DFT results

We ran HSE06 on a neutral Ca vacancy in CaSc2SiN4 in Cmcm (48-atom cell) and found that its calculated widest gap near the Fermi level is 2.222 eV and its calculated gap between filled and empty levels is 0.000 eV.

When Hf2SnS2Se4 in P3m1 is calculated with DSH, the calculated widest gap near the Fermi level is 1.301 eV and the calculated gap between filled and empty levels is 1.301 eV.

We ran HISS on neutral antisite aluminum on the phosphorus sublattice (site 2 of 3) in ordered In0.5Al0.5BP2 in Pmm2 (32-atom simulation cell) and found that its calculated widest gap near the Fermi level is 1.113 eV and its calculated gap between filled and empty levels is 1.113 eV.

When In3Ga2AlSb6 in P2 is calculated with HSE06, the calculated widest gap near the Fermi level is 0.601 eV and the calculated gap between filled and empty levels is 0.601 eV.

We ran HSE06 on vanadium on the tin site in Ag2FeSnSe4 in Pmn21 (site fraction 1/4) and found that its calculated widest gap near the Fermi level is 1.258 eV, its calculated gap between filled and empty levels is 1.258 eV, its net spin moment of the cell is 1 μB and its largest spin moment on one atom is 3.583 μB.

When a neutral nitrogen vacancy (site 6 of 8) in ordered Ge1.5Si1.5N4 in Cc (28-atom simulation cell) is calculated with PBEsol, the calculated widest gap near the Fermi level is 1.599 eV and the calculated gap between filled and empty levels is 0.217 eV.

We ran HSE06 on a neutral tellurium vacancy (site 1 of 3) in ordered CdSe0.375Te0.625 in Cm (32-atom simulation cell) and found that its calculated widest gap near the Fermi level is 1.749 eV and its calculated gap between filled and empty levels is 1.749 eV.

Experimentally, ZnS (phase not stated) has a band gap of 3.68 eV (300 K, direct). When 15R-zinc sulfide is calculated with PBEsol, the calculated widest gap near the Fermi level is 2.141 eV and the calculated gap between filled and empty levels is 2.141 eV.